tetragonal Fe2CrB2 [P4/mbm] by DFT (PBE) => volumetric mass density 7.02 g/cm^3, energy above the convex hull of competing phases 177 meV per atom, cohesive energy Ec 5.51 eV atom⁻¹, electronic density of states at the Fermi level N(EF) 0.92 per eV per atom
hexagonal Ta5Ge3B [P63/mcm] by DFT (r2SCAN) => cell volume per atom 15.1 Å³/atom